When PbLiCsBr4 (P2_1/m, no. 11) is calculated with r2SCAN+rVV10, the electron mass (along b) is 0.69 m_e, the electron mass (at 9° from c) is 4.2 m_e and the electron mass (at 9° from the normal to the bc plane) is 18 m_e.
When ZrMnCs2S4 (Fddd, no. 70) is calculated with r2SCAN+rVV10, the electron mass (along a) is 1.0 m_e and the electron mass (along c) is 16 m_e.
When HgTlAt (P4/nmm) is calculated with r2SCAN+rVV10, the electron mass (in the ab plane) is 0.19 m_e and the electron mass (along c) is 0.14 m_e.
When NpScNdO6 (P-31c, no. 163) is calculated with r2SCAN, the electron mass (in the ab plane) is 17 m_e and the electron mass (along c) is 28 m_e.